Computed values

1. CdB2CGe (Ima2), under 9 GPa pressure: PBEsol density of states within about 0.2 eV of the Fermi level 0.223 states/eV per atom
2. W2CoNi (Pmmm): r2SCAN density of states within about 0.2 eV of the Fermi level 0.640 states/eV per atom, mean Fermi velocity 3.891 10⁵ m/s
3. copper indium oxide (Cmc2_1), under 2.5 GPa pressure: PBEsol density of states within about 0.2 eV of the Fermi level 0.189 states/eV per atom
4. molybdenum(IV) telluride, atomically thin sheet, in-plane uniaxial ε = +1.5%, ⊥ shortest lattice translation, other dimensions kept constant: PBEsol (remark: doubtful) density of states within about 0.2 eV of the Fermi level 0.245 states/eV per atom
5. Pd (Fm-3m): PBEsol density of states within about 0.2 eV of the Fermi level 2.208 states/eV per atom, mean Fermi velocity 2.962 10⁵ m/s, shear modulus (Hill average) 53.22 GPa, Young's modulus (Hill average) 146.9 GPa, elastic constant C11 245.5 GPa, elastic constant C12 183.7 GPa [measured: shear modulus 43 GPa (polycrystal), Young's modulus 123 GPa (polycrystal, conventional grain size), C11 226 GPa (fcc, single crystal, 298 K), C12 173 GPa (fcc)]
6. Ca2VNbO6 (P4/mmm): r2SCAN density of states within about 0.2 eV of the Fermi level 0.245 states/eV per atom, spin polarisation near the Fermi level 84.45 %, largest spin moment on one atom 1.606 μB
7. anti-CdI2-type dititanium monoxide (P-3m1), under 4 GPa pressure: GFN1-xTB (tight binding) density of states within about 0.2 eV of the Fermi level 1.935 states/eV per atom, mean Fermi velocity 0.823 10⁵ m/s
8. rock-salt NbC (Fm-3m), on the lattice of NbN: PBEsol density of states within about 0.2 eV of the Fermi level 0.341 states/eV per atom, mean Fermi velocity 8.525 10⁵ m/s
9. β-lithium aluminide (Fd-3m), ε = +3% along [001], all other strain components zero: PBE+D3(BJ) density of states within about 0.2 eV of the Fermi level 0.158 states/eV per atom, mean Fermi velocity 5.963 10⁵ m/s, energy relative to the unstrained cell 3.013 meV/atom, uniaxial stress, positive in tension 2.118 GPa
10. TaNbC2 (P-6m2), +1.2% biaxial strain in the (11-20) plane: PBE density of states within about 0.2 eV of the Fermi level 0.856 states/eV per atom, mean Fermi velocity 3.262 10⁵ m/s, energy relative to the unstrained cell 6.592 meV/atom, mean in-plane stress, positive in tension 7.362 GPa
11. InCuOTe (Pmm2): PBEsol density of states within about 0.2 eV of the Fermi level 0.308 states/eV per atom, mean Fermi velocity 4.317 10⁵ m/s
12. WC-type vanadium(III) nitride: WC (remark: doubtful) density of states within about 0.2 eV of the Fermi level 0.153 states/eV per atom
13. AlB2-type ZrB2 (P6/mmm), +3.6% uniaxial strain along [11-20]: LDA density of states within about 0.2 eV of the Fermi level 0.110 states/eV per atom
14. zincblende gallium bismide: PBE density of states within about 0.2 eV of the Fermi level 0.129 states/eV per atom
15. Pt2PdRuSi4 (Pm): PBE density of states within about 0.2 eV of the Fermi level 0.279 states/eV per atom
16. Mn6PbGe (P-6m2): PBEsol density of states within about 0.2 eV of the Fermi level 1.078 states/eV per atom, spin polarisation near the Fermi level 28.67 %, largest spin moment on one atom 1.639 μB
17. rocksalt aluminum monophosphide: LAK density of states within about 0.2 eV of the Fermi level 0.258 states/eV per atom, mean Fermi velocity 6.214 10⁵ m/s, energy relative to the wurtzite structure 493.3 meV/atom
18. FeRuNi2 (Fm-3m): LDA (remark: not the ground state; doubtful) density of states within about 0.2 eV of the Fermi level 1.512 states/eV per atom, mean Fermi velocity 2.172 10⁵ m/s, spin polarisation near the Fermi level -10.05 %, largest spin moment on one atom 1.913 μB
19. R8 Ge (R-3), +2.4% biaxial strain in the (0001) plane: r2SCAN (remark: doubtful: the average over energy may be far from the value at the Fermi level itself, and can even change the other way) density of states within about 0.2 eV of the Fermi level 0.096 states/eV per atom
20. WNbO4 (Cmmm), -1.5% axial strain in the [010] direction: LDA density of states within about 0.2 eV of the Fermi level 0.479 states/eV per atom, energy relative to the unstrained cell 4.592 meV/atom, uniaxial stress, positive in tension -8.379 GPa
21. HgS (P3121): PBEsol density of states within about 0.2 eV of the Fermi level 0.366 states/eV per atom
22. Sr2Ta2Ir4Ga (C2/m), in the unit cell of Sr2Zr2Ir4Ga: optB88-vdW density of states within about 0.2 eV of the Fermi level 0.536 states/eV per atom
23. TaRuCoAl (P4mm): r2SCAN density of states within about 0.2 eV of the Fermi level 0.502 states/eV per atom, mean Fermi velocity 3.427 10⁵ m/s
24. PtMgPb (Imma): LDA density of states within about 0.2 eV of the Fermi level 0.341 states/eV per atom
25. ZrTe2, sheet, +0.5% uniaxial strain along a shortest lattice vector: PBEsol density of states within about 0.2 eV of the Fermi level 0.337 states/eV per atom, energy relative to the unstrained cell 0.128 meV/atom, uniaxial stress, positive in tension 0.243 N/m
26. Hf2MoN3 (Immm): r2SCAN density of states within about 0.2 eV of the Fermi level 0.365 states/eV per atom
27. W2Se (P4/nmm), on the lattice of Ta2Se: PBE+D3(BJ) density of states within about 0.2 eV of the Fermi level 0.867 states/eV per atom
28. VNCl (Cmmm): LDA density of states within about 0.2 eV of the Fermi level 0.499 states/eV per atom, spin polarisation near the Fermi level 52.20 %, largest spin moment on one atom 0.774 μB
29. AuAg2CuIn (R3m): r2SCAN (remark: doubtful) density of states within about 0.2 eV of the Fermi level 0.254 states/eV per atom
30. Ti3Co3Ge2Si (P-6): PBE density of states within about 0.2 eV of the Fermi level 0.767 states/eV per atom, spin polarisation near the Fermi level 7.32 %, largest spin moment on one atom 0.177 μB
31. AlCNi3 (Pm-3m), ε_biax = -2.25% in the (001) plane, all other strains zero: PBEsol density of states within about 0.2 eV of the Fermi level 0.385 states/eV per atom, energy relative to the unstrained cell 19.19 meV/atom, mean in-plane stress, positive in tension -13.95 GPa
32. cubic Laves phase NbCr2, (111) plane strained biaxially by -2%: LDA (VWN) density of states within about 0.2 eV of the Fermi level 1.091 states/eV per atom